DFT results

compound, symmetry, system, method, remark, result, observed
MgCdZn2O4, Amm2, "(010) surface, 4.0 Å film", r2SCAN0+D4, -, work function 5.85 eV, -
zinc-blende GaP, F-43m, "(110) surface, 9.7 Å film", HSE06@PBE, -, electron affinity χ 4.09 eV, "electron affinity 3.45 eV (single crystal, (110) face, cleaved surface, approximate preliminary value, photoemission)"
Sr2CuO4, "I4/mmm, No. 139", -, r2SCAN, doubtful: it includes the strain energy of another functional's geometry, formation energy per atom -2.03 eV atom⁻¹, -
Ru, Fm-3m, "neutral C interstitial, 27-atom cell", PBE, -, DOS near EF (about ±0.4 eV) 0.929 states/eV per atom, -
SrRuO3, "Cmcm, No. 63", "neutral vacancy on the O sublattice (5-fold site), 30-atom cell", PBEsol, -, maximum host-atom displacement 0.122 angstrom, -
In2Ga2SSe3, Cm, "sheet, 1 layer", PBE+rVV10L, doubtful: it includes the strain energy of another functional's geometry, formation energy per atom -0.48 eV atom⁻¹, -
BaPbAlTaO6, F-43m, -, MACE-MPA-0 (machine-learned potential), -, formation energy per atom -2.76 eV atom⁻¹, -
Li2HfF6(11-20) slab, "P-31m, No. 162", 7.5 Å film, WC, -, IP 7.36 eV, -
InYAl2N4(11-20) slab, "P3m1, No. 156", 6.8 Å film, PBE, -, surface energy γ 0.95 J/m2, -
rhodochrosite (MnCO3), -, -, HSE06, -, calculated largest energy gap near the Fermi level 5.440 eV; calculated energy gap between occupied and unoccupied states 5.440 eV; maximum site-projected spin moment 4.609 Bohr magnetons, "ordered moment 5 μB (calcite, for Mn)"
GeSi4C, Imm2, -, PBEsol, -, cell length a 3.588 angstrom; length of lattice vector b 3.654 angstrom; lattice parameter c 15.56 angstrom; ρ 3.207 g/cm3; mean NN distance 2.179 angstrom; shortest interatomic distance 2.029 angstrom, -
GaAlP2, "P3m1, No. 156", -, CHGNet 0.3.0 (machine-learned potential), -, mean atomic volume 20.9 Å^3/atom, -
Al5P3As2, I-4m2, "neutral Al-on-P antisite (site 1 of 2), 50-atom cell, from the pure elements", r2SCAN, -, ΔEf 4.59 eV, -
Al3PAsSb, "P3m1, No. 156", "neutral O at an interstitial site, 24-atom cell, from the pure elements", PBEsol, doubtful, ΔEf -2.45 eV, -
TiSnSe(11-20) slab, "P3m1, No. 156", 5.0 Å film, PBE, -, work function 4.02 eV, -
CdHgCl4, "C2/m, No. 12", "two-dimensional structure, 2 layers", LDA, -, electron affinity χ 5.38 eV, -